Crystal & Space group & Functional & Result \\
\hline
Rh$_6$PtZn & C2/m, No. 12 & r2SCAN meta-GGA & D(E$_F$) 1.09 per eV per atom \\
Ti$_3$TaRh & C2/m, No. 12 & r2SCAN meta-GGA & DOS at E$_F$ with SOC 1.03 per eV per atom; cohesive energy per atom with spin-orbit coupling (SOC) 5.70 eV per atom \\
TlAlMo$_2$O$_8$ & P$\bar{3}$m1, No. 164 & HSE06 hybrid DFT & computed E$_{gap}$ 5.2 eV \\
RbAgHgCl$_5$ & C2/c, No. 15 & r2SCAN+rVV10 & Hg–Cl nearest-neighbor distance 2.32 angstrom; Ag–Cl nearest-neighbor distance 2.42 angstrom; Rb–Cl nearest-neighbor distance 3.28 angstrom \\
KTlCuCl$_3$ & Cmcm, No. 63 & r2SCAN+rVV10 shifted to the HSE06 gap & long-wavelength refractive index 1.93; clamped-ion dielectric permittivity ε(∞) 3.74; real refractive index (589 nm) 1.99; double refraction at long wavelengths 0.013; birefringence at 589 nm 0.025; Abbe number V$_d$ 20 \\
KPbP & P6$_3$mc, No. 186 & r2SCAN+rVV10 & computed E$_{gap}$ 0.8 eV \\
Sc$_2$RuGa$_3$ & P6$_3$/mmc, No. 194 & r2SCAN meta-GGA & Re ε$_r$ at 633 nm wavelength 4.6; imaginary dielectric function ε$_2$(633 nm) 22 \\
BaCuSb$_3$ & Cmcm, No. 63 & r2SCAN+rVV10 & ε$_2$ at 3 eV excluding the intraband (Drude) term 13; ε$_2$ at 5 eV excluding the intraband (Drude) term 7.4 \\